With r2SCAN, we obtain for MgHfZrIn [P4/nmm] a Hf quadrupolar coupling constant C$_Q$ (absolute value) of 374 MHz, a max. NQR freq. (Hf) of 80.2 MHz, a zz component of the Zr electric-field-gradient tensor in its principal axis system of -0.57 ×10²¹ V/m², an asymmetry parameter of the electric field gradient at Zr of 0.00, a Zr quadrupolar coupling constant C$_Q$ (absolute value) of 2.45 MHz and a max. NQR freq. (Zr) of 0.734 MHz.
Calculations on hexagonal Sc$_2$Ir$_3$Ga intermetallic [P6$_3$/mmc] with r2SCAN yield a Ga quadrupolar coupling constant C$_Q$ (absolute value) of 33.1 MHz and a max. NQR freq. (Ga) of 16.5 MHz.
With r2SCAN+rVV10, we obtain for orthorhombic lanthanum nickel arsenide (La$_2$NiAs) [Cmcm] an As quadrupolar coupling constant C$_Q$ (absolute value) of 14.8 MHz and a max. NQR freq. (As) of 7.49 MHz.
With r2SCAN, we obtain for trigonal calcium manganese copper arsenide (Ca$_3$Mn$_2$Cu$_2$As$_4$) [P$\bar{3}$m1] a Cu quadrupolar coupling constant C$_Q$ (absolute value) of 49.0 MHz and a max. NQR freq. (Cu) of 24.5 MHz.
Calculations on monoclinic LiGeF$_5$ [C2/c] with r2SCAN yield a Ge quadrupolar coupling constant C$_Q$ (absolute value) of 64.4 MHz and a max. NQR freq. (Ge) of 10.7 MHz.
Calculations on tetragonal SrPtAl intermetallic [P4/nmm] with r2SCAN yield an Al quadrupolar coupling constant C$_Q$ (absolute value) of 1.53 MHz and a max. NQR freq. (Al) of 0.458 MHz.
Calculations on rhombohedral strontium calcium silver bromide (SrCaAg$_2$Br$_6$) [R3] with r2SCAN+rVV10 yield a Ca quadrupolar coupling constant C$_Q$ (absolute value) of 0.077 MHz and a max. NQR freq. (Ca) of 0.016 MHz.
Calculations on tetragonal LaY$_4$Al intermetallic [P4/mmm] with r2SCAN yield an Al quadrupolar coupling constant C$_Q$ (absolute value) of 4.39 MHz and a max. NQR freq. (Al) of 1.31 MHz.
Calculations on trigonal cesium rubidium chromium oxide (CsRb$_3$Cr$_2$O$_8$) [P$\bar{3}$m1] with r2SCAN yield a Cr quadrupolar coupling constant C$_Q$ (absolute value) of 1.80 MHz and a max. NQR freq. (Cr) of 0.899 MHz.
With r2SCAN, we obtain for tetragonal zirconium platinum gallium antimonide (Zr$_2$Pt$_2$GaSb) [I$\bar{4}$2d] a Ga quadrupolar coupling constant C$_Q$ (absolute value) of 2.61 MHz, a max. NQR freq. (Ga) of 1.31 MHz, a zz component of the Sb electric-field-gradient tensor in its principal axis system of 1.61 ×10²¹ V/m², an asymmetry parameter of the electric field gradient at Sb of 0.00, a Sb quadrupolar coupling constant C$_Q$ (absolute value) of 21.1 MHz and a max. NQR freq. (Sb) of 6.33 MHz.
Calculations on trigonal sodium cobalt zinc hydride (NaCoZnH$_6$) [P312] with r2SCAN yield a Co quadrupolar coupling constant C$_Q$ (absolute value) of 23.9 MHz, a max. NQR freq. (Co) of 5.12 MHz, a zz component of the Zn electric-field-gradient tensor in its principal axis system of 9.82 ×10²¹ V/m², an asymmetry parameter of the electric field gradient at Zn of 0.00, a Zn quadrupolar coupling constant C$_Q$ (absolute value) of 29.0 MHz and a max. NQR freq. (Zn) of 8.69 MHz.
Calculations on Ni6PdPt12 [R-3] with r2SCAN yield a Pd quadrupolar coupling constant C$_Q$ (absolute value) of 17.6 MHz and a max. NQR freq. (Pd) of 5.28 MHz.
With r2SCAN, we obtain for Sc3PdGa5 [P-62m] a Pd quadrupolar coupling constant C$_Q$ (absolute value) of 1.89 MHz and a max. NQR freq. (Pd) of 0.566 MHz.
Calculations on monoclinic gold zinc antimonide (Au$_6$ZnSb) [C2/m] with r2SCAN yield a Sb quadrupolar coupling constant C$_Q$ (absolute value) of 84.1 MHz and a max. NQR freq. (Sb) of 24.7 MHz.
Calculations on monoclinic Mg$_3$ZnGa intermetallic [C2/m] with r2SCAN yield a Ga quadrupolar coupling constant C$_Q$ (absolute value) of 12.0 MHz and a max. NQR freq. (Ga) of 6.41 MHz.
Calculations on KLaTeS [R3m] with r2SCAN+rVV10 yield a La quadrupolar coupling constant C$_Q$ (absolute value) of 24.6 MHz, a max. NQR freq. (La) of 5.27 MHz, a zz component of the Te electric-field-gradient tensor in its principal axis system of 2.81 ×10²¹ V/m², an asymmetry parameter of the electric field gradient at Te of 0.00, a zz component of the S electric-field-gradient tensor in its principal axis system of -0.165 ×10²¹ V/m² and an asymmetry parameter of the electric field gradient at S of 0.00.
With r2SCAN, we obtain for orthorhombic La$_2$Ru$_2$Cu intermetallic [Immm] a Ru quadrupolar coupling constant C$_Q$ (absolute value) of 72.1 MHz, a max. NQR freq. (Ru) of 19.1 MHz, a zz component of the Cu electric-field-gradient tensor in its principal axis system of 5.47 ×10²¹ V/m², an asymmetry parameter of the electric field gradient at Cu of 0.58, a Cu quadrupolar coupling constant C$_Q$ (absolute value) of 29.1 MHz and a max. NQR freq. (Cu) of 15.3 MHz.
With r2SCAN+U, we obtain for Na3ScCr2O6 [C2/m] a Cr quadrupolar coupling constant C$_Q$ (absolute value) of 1.35 MHz and a max. NQR freq. (Cr) of 0.683 MHz.
Calculations on monoclinic Mg$_6$In$_2$Ga intermetallic [C2/m] with r2SCAN yield a Ga quadrupolar coupling constant C$_Q$ (absolute value) of 10.7 MHz and a max. NQR freq. (Ga) of 5.75 MHz.
Calculations on tetragonal NiCaSiN [P4/nmm] with r2SCAN yield a Ni quadrupolar coupling constant C$_Q$ (absolute value) of 4.26 MHz, a max. NQR freq. (Ni) of 2.13 MHz, a zz component of the Si electric-field-gradient tensor in its principal axis system of -6.28 ×10²¹ V/m², an asymmetry parameter of the electric field gradient at Si of 0.00, a zz component of the N electric-field-gradient tensor in its principal axis system of -0.71 ×10²¹ V/m² and an asymmetry parameter of the electric field gradient at N of 0.00.
Calculations on Co2MnGa [P4/mmm] with r2SCAN yield a Mn quadrupolar coupling constant C$_Q$ (absolute value) of 17.1 MHz, a max. NQR freq. (Mn) of 5.12 MHz, a zz component of the Ga electric-field-gradient tensor in its principal axis system of 3.18 ×10²¹ V/m², an asymmetry parameter of the electric field gradient at Ga of 0.00, a Ga quadrupolar coupling constant C$_Q$ (absolute value) of 13.2 MHz and a max. NQR freq. (Ga) of 6.58 MHz.
Calculations on monoclinic C$_8$H$_{14}$N$_2$O$_7$S$_2$ [P2/c] with r2SCAN+rVV10 yield a S quadrupolar coupling constant C$_Q$ (absolute value) of 38.7 MHz and a max. NQR freq. (S) of 21.3 MHz.
With r2SCAN+rVV10, we obtain for tetragonal barium gold bismuth oxide (Ba$_5$AuBi$_2$O) [P4/mmm] an O quadrupolar coupling constant C$_Q$ (absolute value) of 3.51 MHz and a max. NQR freq. (O) of 1.05 MHz.
Calculations on BiScS2 [R-3m] with r2SCAN yield a Sc quadrupolar coupling constant C$_Q$ (absolute value) of 2.56 MHz, a max. NQR freq. (Sc) of 0.548 MHz, a zz component of the S electric-field-gradient tensor in its principal axis system of 5.77 ×10²¹ V/m², an asymmetry parameter of the electric field gradient at S of 0.00, a S quadrupolar coupling constant C$_Q$ (absolute value) of 9.68 MHz and a max. NQR freq. (S) of 4.84 MHz.